{"formula": "amorphous SiO₂ with a methylated surface, used as a model of SiOCH, having 2.8 Si-CH₃ and 1.4 OH per square nanometer", "case": "reaction acetone → C3H6O(CH3)* (in which the surface's Si-C bond parts, with what it took from the surface in brackets), 1.45 nm² periodic slab model", "xc": "r2SCAN+rVV10", "remark": "one patch of a glass that a learned potential made; the slab may have a lower form", "QTAIM charge of the reacting Si atom at the transition state [e]": 3.22, "QTAIM charge of the reacting O atom at the transition state [e]": -1.37}
{"formula": "Si₃N₄(0001) (β phase) covered by NH₂ at 6.0 per nm² and NH at 6.0 per nm²", "case": "etch step (*N)2(*NH)SiF + H2O(g) → (*N)2SiF(OH)···*NH2 (H2O adding across the Si-N back bond (to *NH)), in-plane supercell area: 1.50 nm2", "xc": "r2SCAN+rVV10", "Bader atomic charge of the reacting silicon atom in the transition-state structure [e]": 3.25, "Bader atomic charge of the reacting nitrogen atom in the transition-state structure [e]": -1.93, "Bader atomic charge of the reacting oxygen atom in the transition-state structure [e]": -1.36, "Bader atomic charge of the reacting hydrogen atom in the transition-state structure [e]": 0.57}